Within GGA-PBE, orthorhombic tridymite (silicon(IV) oxide) in C2221 (under uniaxial strain of -1% in the [001] direction) is found to have a longest Si bond length in the first coordination shell of 1.625 angstrom.